Calculated properties

r²SCAN predicts that BaNi (space group Cmcm) has a Vzz at the Ba nucleus of -5.97 ×10²¹ V/m², a η of the EFG at Ba of 0.32, a magnitude of e²qQ/h at the Ba site of 34.0 MHz, a highest pure quadrupole resonance frequency of barium of 17.3 MHz, a Vzz at the Ni nucleus of -1.50 ×10²¹ V/m² and a η of the EFG at Ni of 0.66. r²SCAN predicts that Zn2Sn (space group Imm2) has a Vzz at the Sn nucleus of -8.40 ×10²¹ V/m² and a η of the EFG at Sn of 0.39. r²SCAN gives V4Ga5Al (space group P4/m) a Vzz at the V nucleus of -0.68 ×10²¹ V/m², a η of the EFG at V of 0.60, a magnitude of e²qQ/h at the V site of 0.853 MHz, a highest pure quadrupole resonance frequency of vanadium of 0.176 MHz, a Vzz at the Al nucleus of -2.01 ×10²¹ V/m² and a η of the EFG at Al of 0.00. r²SCAN gives ZrRhAs (space group Pnma) a Vzz at the As nucleus of 5.80 ×10²¹ V/m², a η of the EFG at As of 0.02, a magnitude of e²qQ/h at the As site of 43.7 MHz and a highest pure quadrupole resonance frequency of arsenic of 21.8 MHz. r²SCAN predicts that Ti7Al6 (space group R-3m) has a Vzz at the Al nucleus of -2.05 ×10²¹ V/m², a η of the EFG at Al of 0.09, a magnitude of e²qQ/h at the Al site of 7.26 MHz and a highest pure quadrupole resonance frequency of aluminum of 2.18 MHz. r²SCAN predicts that Ba2MgPt3Ge4 (space group P-4m2) has a Vzz at the Ba nucleus of 4.43 ×10²¹ V/m², a η of the EFG at Ba of 0.79, a magnitude of e²qQ/h at the Ba site of 25.3 MHz, a highest pure quadrupole resonance frequency of barium of 13.9 MHz, a Vzz at the Mg nucleus of -0.17 ×10²¹ V/m² and a η of the EFG at Mg of 0.00. r2SCAN+U predicts that Rb2SrNpO4 (space group P2/m) has a Vzz at the Sr nucleus of 10.2 ×10²¹ V/m², a η of the EFG at Sr of 0.57, a magnitude of e²qQ/h at the Sr site of 75.4 MHz and a highest pure quadrupole resonance frequency of strontium of 12.2 MHz. r²SCAN gives CaY2Pd (space group Cmcm) a Vzz at the Pd nucleus of 7.97 ×10²¹ V/m², a η of the EFG at Pd of 0.19, a magnitude of e²qQ/h at the Pd site of 127 MHz and a highest pure quadrupole resonance frequency of palladium of 37.9 MHz. r²SCAN gives Sr3ZnTc2O9 (space group P-3m1) a Vzz at the Zn nucleus of -0.90 ×10²¹ V/m², a η of the EFG at Zn of 0.11, a magnitude of e²qQ/h at the Zn site of 2.66 MHz, a highest pure quadrupole resonance frequency of zinc of 0.797 MHz, a Vzz at the Tc nucleus of 4.47 ×10²¹ V/m² and a η of the EFG at Tc of 0.08. r²SCAN gives HfAgZn11 (space group C2/m) a Vzz at the Hf nucleus of -1.89 ×10²¹ V/m², a η of the EFG at Hf of 0.01, a magnitude of e²qQ/h at the Hf site of 154 MHz, a highest pure quadrupole resonance frequency of hafnium of 33.0 MHz, a Vzz at the Ag nucleus of 3.65 ×10²¹ V/m² and a η of the EFG at Ag of 0.63. r²SCAN predicts that YCu2O4 (space group I41/a) has a Vzz at the Y nucleus of 1.49 ×10²¹ V/m², a η of the EFG at Y of 0.10, a Vzz at the Cu nucleus of -9.40 ×10²¹ V/m², a η of the EFG at Cu of 0.19, a magnitude of e²qQ/h at the Cu site of 50.0 MHz and a highest pure quadrupole resonance frequency of copper of 25.2 MHz. r²SCAN predicts that Na2AsS2 (space group C2/m) has a Vzz at the As nucleus of 14.4 ×10²¹ V/m², a η of the EFG at As of 0.32, a magnitude of e²qQ/h at the As site of 108 MHz and a highest pure quadrupole resonance frequency of arsenic of 54.9 MHz. r²SCAN predicts that Ti4Bi2P (space group I4/mcm) has a Vzz at the Ti nucleus of -1.69 ×10²¹ V/m², a η of the EFG at Ti of 0.84, a magnitude of e²qQ/h at the Ti site of 10.1 MHz, a highest pure quadrupole resonance frequency of titanium of 2.00 MHz, a Vzz at the Bi nucleus of -18.3 ×10²¹ V/m² and a η of the EFG at Bi of 0.17. r²SCAN predicts that Sc3Mg3Co (space group Fd-3m) has a Vzz at the Sc nucleus of -3.38 ×10²¹ V/m², a η of the EFG at Sc of 0.25, a magnitude of e²qQ/h at the Sc site of 18.0 MHz, a highest pure quadrupole resonance frequency of scandium of 3.83 MHz, a Vzz at the Co nucleus of -0.16 ×10²¹ V/m² and a η of the EFG at Co of 0.00. r²SCAN predicts that KHgIn3 (space group I4mm) has a Vzz at the K nucleus of 0.63 ×10²¹ V/m², a η of the EFG at K of 0.00, a magnitude of e²qQ/h at the K site of 0.916 MHz and a highest pure quadrupole resonance frequency of potassium of 0.458 MHz. r²SCAN predicts that Na2SO4 (space group Pnma) has a Vzz at the S nucleus of 0.39 ×10²¹ V/m², a η of the EFG at S of 0.76, a magnitude of e²qQ/h at the S site of 0.660 MHz and a highest pure quadrupole resonance frequency of sulfur of 0.360 MHz. r2SCAN+rVV10 predicts that Ba2PbUS6 (space group C2/m) has a Vzz at the Ba nucleus of -6.39 ×10²¹ V/m², a η of the EFG at Ba of 0.77, a magnitude of e²qQ/h at the Ba site of 36.4 MHz, a highest pure quadrupole resonance frequency of barium of 19.9 MHz, a Vzz at the Pb nucleus of 3.41 ×10²¹ V/m² and a η of the EFG at Pb of 0.78. r²SCAN predicts that HfCuGa2 (space group P4/mmm) has a Vzz at the Hf nucleus of 4.53 ×10²¹ V/m², a η of the EFG at Hf of 0.00, a magnitude of e²qQ/h at the Hf site of 369 MHz, a highest pure quadrupole resonance frequency of hafnium of 79.2 MHz, a Vzz at the Cu nucleus of 2.46 ×10²¹ V/m² and a η of the EFG at Cu of 0.00. r2SCAN+rVV10 predicts that La3BiTe2 (space group Immm) has a Vzz at the Bi nucleus of 3.54 ×10²¹ V/m², a η of the EFG at Bi of 0.68, a magnitude of e²qQ/h at the Bi site of 36.1 MHz, a highest pure quadrupole resonance frequency of bismuth of 5.78 MHz, a Vzz at the Te nucleus of 0.62 ×10²¹ V/m² and a η of the EFG at Te of 0.50. r²SCAN gives Au4In3Ge (space group Pmm2) a Vzz at the Ge nucleus of 3.24 ×10²¹ V/m², a η of the EFG at Ge of 0.20, a magnitude of e²qQ/h at the Ge site of 15.3 MHz and a highest pure quadrupole resonance frequency of germanium of 2.55 MHz. r²SCAN predicts that CoNi5Ga2 (space group Pbam) has a Vzz at the Co nucleus of 4.26 ×10²¹ V/m², a η of the EFG at Co of 0.02, a magnitude of e²qQ/h at the Co site of 43.3 MHz, a highest pure quadrupole resonance frequency of cobalt of 9.27 MHz, a Vzz at the Ga nucleus of -0.28 ×10²¹ V/m² and a η of the EFG at Ga of 0.32. r²SCAN predicts that Mo2CoNi (space group Pmmm) has a Vzz at the Mo nucleus of 1.60 ×10²¹ V/m², a η of the EFG at Mo of 0.76, a magnitude of e²qQ/h at the Mo site of 0.850 MHz, a highest pure quadrupole resonance frequency of molybdenum of 0.234 MHz, a Vzz at the Co nucleus of 0.33 ×10²¹ V/m² and a η of the EFG at Co of 0.11. r2SCAN+U predicts that KNaPu2Br8 (space group P2/m) has a Vzz at the K nucleus of 1.25 ×10²¹ V/m², a η of the EFG at K of 0.36, a magnitude of e²qQ/h at the K site of 1.82 MHz, a highest pure quadrupole resonance frequency of potassium of 0.930 MHz, a Vzz at the Na nucleus of 0.78 ×10²¹ V/m² and a η of the EFG at Na of 0.33. r2SCAN+rVV10 gives Rb2HgZrCl6 (space group R-3) a Vzz at the Rb nucleus of 0.73 ×10²¹ V/m², a η of the EFG at Rb of 0.00, a magnitude of e²qQ/h at the Rb site of 2.35 MHz, a highest pure quadrupole resonance frequency of rubidium of 1.18 MHz, a Vzz at the Zr nucleus of 0.68 ×10²¹ V/m² and a η of the EFG at Zr of 0.00.